Computed values

At the rVV10 level, MnIrO4 (P2/m) (+2% biaxial strain in the (100) plane, other dimensions held) shows a density of states within about 0.2 eV of the Fermi level of 0.468 states/eV per atom, a spin polarisation near the Fermi level of 47.26 %, a largest spin moment on one atom of 2.685 μB, an energy relative to the unstrained cell of 9.977 meV/atom and a mean in-plane stress, positive in tension of 6.689 GPa.
At the HSE06 level, Sr2PtNiO6 (R-3) (-1.5% equibiaxial strain in (11-20)) shows a calculated smallest direct gap of 0.895 eV.
Experiment gives unstrained MnPd2Sb (phase not stated) a saturation moment per atom of 1.1 μB. At the LDA level, MnPd2Sb (Fm-3m) (on the lattice of MnNi2Sb) shows a magnetic moment of 0.9 μB per atom.
At the PBEsol level, SrZrIrAl (F-43m) shows a volume of 19 Å³ per atom.
According to MACE-MPA-0 (machine-learned potential), TiZr2N (Immm) has a lowest optical phonon at the zone centre (negative if imaginary) of 143.1 cm⁻¹.
At the PBEsol level, PtCu5In4 (P3m1) shows a calculated band gap of 0.0 eV.
According to SevenNet-l3i5 (machine-learned potential), ZnSiO3 (R32) (-1.5% (0001) biaxial strain, out-of-plane dimension fixed) has an energy relative to the unstrained cell of 6.568 meV/atom and a mean in-plane stress, positive in tension of -7.777 GPa.
According to HSE06, Au3AgIn3Sb2 (C222) has a density of states within about 0.4 eV of the Fermi level of 0.294 states/eV per atom.